Computed values

Calculations on MnMgSiO5 in #2 with r2SCAN+U and HSE06 yield a static dielectric constant ε0 of 19.3.
With DFT-r2SCAN, we obtain for CdHgO2 in #12 (600 K) an upper cut-off frequency enclosing 50% of the integrated spectral thermal conductivity κ(ω) of 40 cm-1 and an upper cut-off frequency enclosing 90% of the integrated spectral thermal conductivity κ(ω) of 116 cm-1.
Calculations on CdP4 in #14 with r2SCAN+SOC (remark: The undoped crystal's own electrons and holes change the coefficient by 10 μV/K or more up to 10¹⁹ per cm³ at 900 K, and the second set's often at heavier doping and lower temperature too. Those values hang on the gap, and on giving electrons and holes the same relaxation time. r2SCAN usually makes a gap too narrow. HSE06 gives these bands a gap of 1.03 eV) yield an intrinsic S(300 K) along the σ_max axis of 761 uV/K, an intrinsic S(600 K) along the σ_max axis of 465 uV/K, an intrinsic S(900 K) along the σ_max axis of 365 uV/K, an undoped Seebeck coefficient along the second-best conducting direction at 300 K of 462 uV/K, an undoped Seebeck coefficient along the second-best conducting direction at 600 K of -332 uV/K and an undoped Seebeck coefficient along the second-best conducting direction at 900 K of -223 uV/K.
Calculations on beta-Ca2SiO4 in #14 with DFT-r2SCAN yield a position of the strongest infrared absorption band of 900 cm-1, an intensity of the strongest IR band of 718 km/mol, a total IR intensity of 4677 km/mol and a maximum polar LO phonon wavenumber of 1059 cm-1.
Calculations on electrons in rock-salt PbSe in Fm-3m with r2SCAN+SOC (remark: The undoped crystal's own electrons and holes change the coefficient by 10 μV/K or more up to 10¹⁸ per cm³ at 300 K, up to 10¹⁹ at 600 K and up to 10¹⁹ at 900 K, and the second set's often at heavier doping and lower temperature too. Those values hang on the gap, and on giving electrons and holes the same relaxation time. r2SCAN usually makes a gap too narrow. HSE06 gives these bands a gap of 0.14 eV) yield a maximum S²σ/τ at 300 K for abs(S) ≥ 100 μV/K of 3.4 ×10¹⁰ W/(m K² s), a maximum S²σ/τ at 600 K for abs(S) ≥ 100 μV/K of 16 ×10¹⁰ W/(m K² s) and a maximum S²σ/τ at 900 K for abs(S) ≥ 100 μV/K of 46 ×10¹⁰ W/(m K² s).
Calculations on In3ScY2Te6 in #12 with r2SCAN+SOC (remark: The undoped crystal's own electrons and holes change the coefficient by 10 μV/K or more up to 10¹⁹ per cm³ at 300 K, up to 10¹⁹ at 600 K and up to 10²⁰ at 900 K, and the second set's often at heavier doping and lower temperature too. Those values, of which some even have their sign reversed, hang on the overlap, and on giving electrons and holes the same relaxation time. r2SCAN can close a real gap. HSE06 gives these bands no gap) yield a ratio of electrical conductivity to relaxation time along the highest-conductivity axis at 300 K without doping of 7.5 ×10¹⁸ per Ω m s, a ratio of electrical conductivity to relaxation time along the highest-conductivity axis at 600 K without doping of 11 ×10¹⁸ per Ω m s, a ratio of electrical conductivity to relaxation time along the highest-conductivity axis at 900 K without doping of 14 ×10¹⁸ per Ω m s, an intrinsic conductivity per relaxation time σ/τ at 300 K along the second most conductive axis of 7.2 ×10¹⁸ per Ω m s, an intrinsic conductivity per relaxation time σ/τ at 600 K along the second most conductive axis of 9.8 ×10¹⁸ per Ω m s and an intrinsic conductivity per relaxation time σ/τ at 900 K along the second most conductive axis of 13 ×10¹⁸ per Ω m s.
Calculations on hole transport in orthorhombic InYO3 with HSE06+SOC yield a highest power factor normalised by the relaxation time at 300 K of 9.7 ×10¹⁰ W/(m K² s), a highest power factor normalised by the relaxation time at 600 K of 25 ×10¹⁰ W/(m K² s) and a highest power factor normalised by the relaxation time at 900 K of 35 ×10¹⁰ W/(m K² s).
With DFT-r2SCAN, we obtain for AgLaBaO3 in #11 (300 K) a κL of 2.2 W/(m K), an isotopically pure lattice thermal conductivity of 2.2 W/(m K), a lattice thermal conductivity κL for 100 nm grains of 1.8 W/(m K), a phononic thermal diffusivity of 1.2 mm²/s, a ρc_v of 1.79 MJ/(m³ K) and a heat-capacity-weighted anharmonic phonon linewidth as a percentage of frequency of 3.6.
Calculations on B-Ta2O5 in #15 with DFT-r2SCAN yield a VBM shift per unit temperature at 300 K excluding lattice expansion of 0.43 meV/K, a VBM ZPR (fixed lattice) of 303 meV and a VBM renormalization at 300 K without thermal expansion of 384 meV.
Calculations on NbFeMn2O6 in #146 with r2SCAN+U and HSE06 yield a position of the strongest infrared absorption band of 334 cm-1, an intensity of the strongest IR band of 3522 km/mol, a total IR intensity of 12250 km/mol and a maximum polar LO phonon wavenumber of 771 cm-1.
With DFT-r2SCAN, we obtain for NaLa(CO3)2 in Pmc21 (at 300 K) an upper cut-off frequency enclosing 50% of the integrated spectral thermal conductivity κ(ω) of 53 cm-1 and an upper cut-off frequency enclosing 90% of the integrated spectral thermal conductivity κ(ω) of 162 cm-1.
With DFT-r2SCAN, we obtain for CsTe2O6 in #166 (600 K) an a-axis κph within one 100 nm crystallite of 1.4 W/(m K), an intragranular κ_lat along the b axis (grain size 100 nm) of 1.4 W/(m K) and a phonon thermal conductivity in the c direction inside one 100 nm grain of 1.3 W/(m K).
Calculations on SnBa3P3 in #14 (600 K) with r2SCAN+rVV10 yield a κL of 0.47 W/(m K), an isotopically pure lattice thermal conductivity of 0.47 W/(m K), a lattice thermal conductivity κL for 100 nm grains of 0.43 W/(m K), a phononic thermal diffusivity of 0.36 mm²/s, a ρc_v of 1.30 MJ/(m³ K) and a heat-capacity-weighted anharmonic phonon linewidth as a percentage of frequency of 7.4.
With r2SCAN+rVV10, we obtain for FeBa2SbS5 in #62 (600 K) a heat-carrier mean free path (median) of 14 nm, a median speed of heat-carrying phonons of 2.0 km s⁻¹ and a median lifetime of the phonons responsible for heat conduction of 6.7 ps.
Calculations on Na2FeF5 in C2/c with r2SCAN+U yield an average on-site force constant of Na of 62 N/m, an average on-site force constant of Fe of 346 N/m and an average on-site force constant of F of 111 N/m.
With r2SCAN+SOC, we obtain for electron carriers in C16H16CdN6O8 in #2 (remark: The electrons are so heavy that they may hop rather than move in bands, which the calculation assumes) a thermoelectric power at 900 K and a carrier density of 1e+18 cm⁻³ of -759 uV/K, a thermoelectric power at 900 K and a carrier density of 1e+19 cm⁻³ of -560 uV/K, a thermoelectric power at 900 K and a carrier density of 1e+20 cm⁻³ of -361 uV/K and a thermoelectric power at 900 K and a carrier density of 1e+21 cm⁻³ of -152 uV/K.
With DFT-r2SCAN, we obtain for YAl3O6 in C2/c (at 600 K) an a-axis lattice thermal conductivity of 4.2 W/(m K), a phonon thermal conductivity along b of 4.0 W/(m K) and a κL,c of 5.2 W/(m K).
Calculations on C14 Al2Hf with HSE06+SOC yield an electrical conductivity per relaxation time σ/τ of the undoped material at 300 K of 81 ×10¹⁸ per Ω m s, an electrical conductivity per relaxation time σ/τ of the undoped material at 600 K of 97 ×10¹⁸ per Ω m s and an electrical conductivity per relaxation time σ/τ of the undoped material at 900 K of 110 ×10¹⁸ per Ω m s.
Calculations on h-BN in P63/mmc with r2SCAN+rVV10 and r2SCAN yield an average energy of the polar longitudinal-optic modes of 177 meV.
With DFT-r2SCAN, we obtain for La6Al2SiS14 in P3 (remark: signs depend on the cell's orientation) a piezoelectric stress coefficient e11 of -0.03 C/m2, a piezoelectric stress coefficient e14 of -0.03 C/m2, a piezoelectric stress coefficient e15 of -0.17 C/m2, a piezoelectric stress coefficient e22 of -0.02 C/m2, a piezoelectric stress coefficient e31 of -0.39 C/m2 and a piezoelectric stress coefficient e33 of 0.45 C/m2.
With r2SCAN+rVV10, we obtain for monoclinic SiAs (300 K) a frequency at which the normalised accumulated lattice thermal conductivity for 100 nm crystallites reaches 50% of 83 cm-1 and a frequency at which the normalised accumulated lattice thermal conductivity for 100 nm crystallites reaches 90% of 143 cm-1.
Calculations on hole transport in SrTe2F10 in #15 with HSE06+SOC yield a thermoelectric power at 600 K and a carrier density of 1e+18 cm⁻³ of 787 uV/K, a thermoelectric power at 600 K and a carrier density of 1e+19 cm⁻³ of 589 uV/K, a thermoelectric power at 600 K and a carrier density of 1e+20 cm⁻³ of 391 uV/K and a thermoelectric power at 600 K and a carrier density of 1e+21 cm⁻³ of 197 uV/K.
Calculations on electrons in MgBe2Te3 in Cc with HSE06+SOC yield a thermoelectric power at 900 K and a carrier density of 1e+18 cm⁻³ of -577 uV/K, a thermoelectric power at 900 K and a carrier density of 1e+19 cm⁻³ of -382 uV/K, a thermoelectric power at 900 K and a carrier density of 1e+20 cm⁻³ of -211 uV/K and a thermoelectric power at 900 K and a carrier density of 1e+21 cm⁻³ of -79 uV/K.
With DFT-r2SCAN, we obtain for CN in #58 an energy above the convex hull of 405 meV per atom, a cohesive energy of the solid of 5.80 eV atom⁻¹ and a density of 3.51 g/cm3.
With DFT-r2SCAN, we obtain for Ag2MnSiS4 in I-42m (remark: without LO-TO splitting) a highest optical phonon frequency at Γ of 496 cm-1.
Calculations on In3CuSb2Te2 in #115 with r2SCAN+rVV10 yield a phonon band center of 116 cm-1, a Debye temp. (from avg. phonon frequency) of 223 K, a largest phonon band gap of 0 cm-1, a ZPE of 21.6 meV per atom and a constant-volume specific heat (Cv, 298 K) of 0.213 kJ/(kg K).
Calculations on hole transport in NaCl-type YSb with HSE06+SOC yield a thermoelectric power at 600 K and a carrier density of 1e+18 cm⁻³ of -16 uV/K, a thermoelectric power at 600 K and a carrier density of 1e+19 cm⁻³ of -16 uV/K, a thermoelectric power at 600 K and a carrier density of 1e+20 cm⁻³ of -15 uV/K and a thermoelectric power at 600 K and a carrier density of 1e+21 cm⁻³ of 11 uV/K.
Calculations on electron carriers in SrOHCl in #186 with HSE06+SOC yield a highest power factor normalised by the relaxation time at 300 K of 2.7 ×10¹⁰ W/(m K² s), a highest power factor normalised by the relaxation time at 600 K of 7.2 ×10¹⁰ W/(m K² s) and a highest power factor normalised by the relaxation time at 900 K of 14 ×10¹⁰ W/(m K² s).
Calculations on electron carriers in GaCuCOCl4 in #2 with r2SCAN+SOC yield a thermoelectric power at 600 K and a carrier density of 1e+18 cm⁻³ of -721 uV/K, a thermoelectric power at 600 K and a carrier density of 1e+19 cm⁻³ of -523 uV/K, a thermoelectric power at 600 K and a carrier density of 1e+20 cm⁻³ of -325 uV/K and a thermoelectric power at 600 K and a carrier density of 1e+21 cm⁻³ of -130 uV/K.
With DFT-r2SCAN, we obtain for SrGeOSe2 in #19 (600 K) an a-axis κph within one 100 nm crystallite of 0.76 W/(m K), an intragranular κ_lat along the b axis (grain size 100 nm) of 0.47 W/(m K) and a phonon thermal conductivity in the c direction inside one 100 nm grain of 0.47 W/(m K).
Calculations on α-GaPO4 in #152 (300 K) with DFT-r2SCAN yield an upper cut-off frequency enclosing 50% of the integrated spectral thermal conductivity κ(ω) of 49 cm-1 and an upper cut-off frequency enclosing 90% of the integrated spectral thermal conductivity κ(ω) of 121 cm-1.
Calculations on electron carriers in AuNaSe2 in #14 with r2SCAN+SOC (remark: The undoped crystal's own electrons and holes change the coefficient by 10 μV/K or more up to 10¹⁸ per cm³ at 900 K, and the second set's often at heavier doping and lower temperature too. Those values hang on the gap, and on giving electrons and holes the same relaxation time. r2SCAN usually makes a gap too narrow. HSE06 gives these bands a gap of 1.56 eV) yield a highest power factor normalised by the relaxation time at 300 K of 21 ×10¹⁰ W/(m K² s), a highest power factor normalised by the relaxation time at 600 K of 34 ×10¹⁰ W/(m K² s) and a highest power factor normalised by the relaxation time at 900 K of 38 ×10¹⁰ W/(m K² s).